{"compound": "InGaZnO4 (amorphous, low density, 4.75 g/cm³)", "system": "H atom (no metal; nearest O at 2.59 and 3.43 Å; H at 0.747 Å) at an O vacancy with two H 3.0 Å away (charge +1; as H2; the missing O was bonded to 1 Ga and 2 Zn; the metals nearest to the vacant site are Ga at 1.8 Å, Zn at 2.6 Å, Zn at 2.8 Å, In at 3.1 Å and Ga at 3.7 Å)", "method": "LAK on r2SCAN geometries", "remark": "a learned potential made the glass; the structure isn't a minimum in HSE06; this form is never the stable one in HSE06", "s-orbital spin population in the atom's PAW sphere [electrons]": 0.001}